DFT results

YMg3Rh4 (P4/mmm) by r²SCAN => states at the Fermi level 0.47 per eV per atom
Zr2NbC2 (C2/m) by r²SCAN => nearest neighbours (Nb–C) 2.14 Å, nearest neighbours (Zr–C) 2.23 Å
empressite (AgTe) by r2SCAN+rVV10 shifted to the HSE06 gap => calculated onset above band gap 0.11 eV, onset of direct absorption at 10 per μm 1.34 eV, direct absorption at 589 nm 67 per μm, efficiency of an ideal solar cell 0.5 μm thick by direct absorption 25.3 %
FrCmTe2 (#166) by r2SCAN+rVV10 => energy above hull 0.0 meV/atom, density 7.32 g/cm³, net moment 0.00 μB per formula unit, formation energy with spin-orbit coupling -1.523 eV/atom
ScAlGe (#63) by r²SCAN => reflectance (450 nm) 51 %, reflectance (550 nm) 53 %, reflectance (633 nm) 54 %, reflectance (650 nm) 55 %
Rb2BaMgF6 (#14) by r²SCAN => mean electron effective mass 0.50 electron masses
BaAu3Ge (#129) by r²SCAN => formation energy -0.58 eV per atom
Sr2NiTeO6 (Fm-3m) by r2SCAN+U => density 6.12 g/cm³ [expt.: Sr2NiTeO6 (monoclinic distorted perovskite, C2/m): density = 6.15 g/cm³ (X-ray density, X-ray diffraction)]